Computed values

the study of a magnetic slab (r2SCAN) gives Heusler Co2NbAl in Fm-3m a rise of the most magnetic element's moment at the face of -0.24 μB.
the study of a magnetic slab (r2SCAN) predicts that MnFeSi2 in P2_1, #4 has a rise of the most magnetic element's moment at the face of 0.92 μB.